Calculated properties

1. RbDyS2(10-14)/CaCd2As2(10-11): r2SCAN+rVV10 work of separation 0.675 J/m², shortest distance across 2.59 Å, interface dipole -0.834 eV
2. Fm-3m HfC(100) on Pmc21 ScAlN2(010) [wurtzite (10-10)]: r2SCAN+rVV10 (remark: this method failed a lab check: work of separation) work of separation 1.67 J/m²